Computed values

Within r2SCAN shifted to the HSE06 gap, NaPrS2 [R-3m, no. 166] is found to have a n_o(589 nm) of 2.41 and a n (E ∥ c, λ = 589 nm) of 2.26.

Within r2SCAN+rVV10 shifted to the HSE06 gap, Sn3S2Cl2 [C2/m, no. 12] is found to have a refractive index at 589 nm in a direction 24° from the a axis of 3.07, an index of refraction for b-polarized light (589 nm) of 3.27 and a refractive index at 38° from [001] at a wavelength of 589 nm of 4.12.

Within r2SCAN+U shifted to the HSE06 gap, Na2VSiO4(CO3) [P21/m, no. 11] is found to have an index of refraction for b-polarized light (589 nm) of 1.69, a refractive index at 33° from [001] at a wavelength of 589 nm of 1.74 and a refractive index at 589 nm in a direction 35° from the a axis of 1.76.

RbLiHgS2 [I-4m2, no. 119] was studied in r2SCAN+rVV10 shifted to the HSE06 gap, where its n_o(589 nm) equals 2.51 and its n (E ∥ c, λ = 589 nm) equals 2.58.

Li2RaMnV2O8 [P-3, no. 147] was studied in r2SCAN+U shifted to the HSE06 gap, where its n_o(589 nm) equals 2.08 and its n (E ∥ c, λ = 589 nm) equals 2.07.

Within r2SCAN shifted to the HSE06 gap, SmPO4 [P6422] is found to have a n_o(589 nm) of 1.65 and a n (E ∥ c, λ = 589 nm) of 1.70.

NaTmP2O7 [C2] was studied in r2SCAN shifted to the HSE06 gap, where its refractive index at 35° from [001] at a wavelength of 589 nm equals 1.61, its refractive index at 589 nm in a direction 46° from the a axis equals 1.62 and its index of refraction for b-polarized light (589 nm) equals 1.63.

Within r2SCAN shifted to the HSE06 gap, CsKCN2 [Cm, no. 8] is found to have an index of refraction for b-polarized light (589 nm) of 1.62, a refractive index at 589 nm in a direction 26° from the a axis of 1.63 and a refractive index at 43° from [001] at a wavelength of 589 nm of 2.03.

NaCu2AuCl8 [P2/m, no. 10] was studied in r2SCAN+rVV10 shifted to the HSE06 gap, where its refractive index at 26° from [001] at a wavelength of 589 nm equals 1.95, its refractive index at 589 nm in a direction 27° from the a axis equals 2.22 and its index of refraction for b-polarized light (589 nm) equals 2.52.

tetradymite (Bi14Te13S8) [R-3] was studied in r2SCAN+rVV10 shifted to the HSE06 gap, where its n_o(589 nm) equals 6.31 and its n (E ∥ c, λ = 589 nm) equals 5.59.

Li2U4W4O25 [C2/c, no. 15] was studied in r2SCAN shifted to the HSE06 gap + spin-orbit coupling, where its refractive index at 8° from [001] at a wavelength of 589 nm equals 2.06, its RI at 589 nm (almost normal to the bc plane) equals 2.09 and its index of refraction for b-polarized light (589 nm) equals 2.14.

MgCoO2 [P21/m, no. 11] was studied in r2SCAN+U shifted to the HSE06 gap, where its refractive index at 589 nm in a direction 43° from the a axis equals 1.93, its refractive index at 23° from [001] at a wavelength of 589 nm equals 1.95 and its index of refraction for b-polarized light (589 nm) equals 1.96.

Within r2SCAN+U shifted to the HSE06 gap, EuMn(CO3)2 [R-3, no. 148] is found to have a n_o(589 nm) of 1.84 and a n (E ∥ c, λ = 589 nm) of 1.67.

Within r2SCAN shifted to the HSE06 gap, Cs2Bi2Ga2O7 [P-3m1, no. 164] is found to have a n_o(589 nm) of 1.88 and a n (E ∥ c, λ = 589 nm) of 1.84.

CsGdMnS3 [Cmcm, no. 63] was studied in r2SCAN+rVV10 shifted to the HSE06 gap, where its n (E ∥ a, λ = 589 nm) equals 2.32, its index of refraction for b-polarized light (589 nm) equals 2.13 and its n (E ∥ c, λ = 589 nm) equals 2.35.

Within r2SCAN+U shifted to the HSE06 gap, LiMn2P3O10 [P21/m, no. 11] is found to have a refractive index at 589 nm in a direction 17° from the a axis of 1.65, a refractive index at 25° from [001] at a wavelength of 589 nm of 1.66 and an index of refraction for b-polarized light (589 nm) of 1.67.

Within r2SCAN+U shifted to the HSE06 gap, Li3Co(CO3)(PO4) [P21/m, no. 11] is found to have an index of refraction for b-polarized light (589 nm) of 1.60, a refractive index at 589 nm in a direction 28° from the a axis of 1.66 and a refractive index at 21° from [001] at a wavelength of 589 nm of 1.69.

Within r2SCAN shifted to the HSE06 gap, Li3AgPu2S6 [C2/m, no. 12] is found to have an index of refraction for b-polarized light (589 nm) of 2.34, a refractive index at 589 nm in a direction 3° from the a axis of 2.70 and an index of refraction at 589 nm almost perpendicular to the ab-plane of 2.58.

Within r2SCAN+rVV10 shifted to the HSE06 gap, RbHIBr [Pm, no. 6] is found to have a refractive index at 37° from [001] at a wavelength of 589 nm of 1.64, an index of refraction for b-polarized light (589 nm) of 1.65 and a refractive index at 589 nm in a direction 45° from the a axis of 2.06.

Within r2SCAN+U+rVV10 shifted to the HSE06 gap, TlMoCl5 [P-1] is found to have an index of refraction at 589 nm almost perpendicular to the ab-plane of 2.10, a refractive index at 589 nm in a direction 7° from the a axis of 2.40 and a refractive index at 589 nm nearly normal to the ac plane of 2.46.

Within r2SCAN shifted to the HSE06 gap, Rb4PtO4 [C2/m, no. 12] is found to have a refractive index at 589 nm in a direction 30° from the a axis of 1.56, a refractive index at 53° from [001] at a wavelength of 589 nm of 1.96 and a n(589 nm) at 27° from the b axis of 2.24.

Within r2SCAN+rVV10 shifted to the HSE06 gap, C28H22Br4O4 [P-1, no. 2] is found to have a refractive index at 19° from [001] at a wavelength of 589 nm of 1.77, a refractive index at 589 nm in a direction 33° from the a axis of 1.08 and a refractive index at 589 nm nearly normal to the ac plane of 2.05.

Within r2SCAN+U shifted to the HSE06 gap, Fe5O3F7 [C2] is found to have an index of refraction for b-polarized light (589 nm) of 1.87, a refractive index at 43° from [001] at a wavelength of 589 nm of 1.99 and a refractive index at 589 nm in a direction 43° from the a axis of 2.12.

Within r2SCAN+rVV10 shifted to the HSE06 gap, Se2S [P21, no. 4] is found to have an index of refraction for b-polarized light (589 nm) of 2.63, a RI at 589 nm (almost normal to the bc plane) of 3.08 and a refractive index at 3° from [001] at a wavelength of 589 nm of 3.66.